First-principles data

DFT (r2SCAN) predicts that Ca₇LaPt₂ in #12 has a total magnetic moment per atom of 0.00 Bohr magnetons per atom.

r2SCAN+rVV10 gives GeSi₂ in #164 an atomic volume of 20.8 Å^3/atom.